Computed values

## tin selenide (SnSe₂), two-dimensional structure, +1.5% biaxial strain in its plane
MACE-MPA-0 (machine-learned potential) results
energy relative to the unstrained structure: 4.163 meV per atom
avg. in-plane σ2D (tension > 0): 0.989 N/m

## Al3GaAs4 in P-43m, -1.5% biaxial strain in the (111) plane
PBE+D3(BJ) results
energy relative to the unstrained structure: 5.454 meV per atom
⟨σ∥⟩ (tension positive): -2.521 GPa

## ordered Si₀.₅Ge₀.₅ in P3m1, #156, -1.5% uniaxial strain along [1-100], other dimensions held
GFN1-xTB (tight binding) results
energy relative to the unstrained structure: 2.226 meV per atom
σ_uniaxial (tensile > 0): -2.083 GPa

## ordered MgS₀.₅Se₀.₅ in P-4m2, #115, -1.6% uniaxial strain along [001]
DFT-PBEsol results
energy relative to the unstrained structure: 0.463 meV per atom
σ_uniaxial (tensile > 0): -0.363 GPa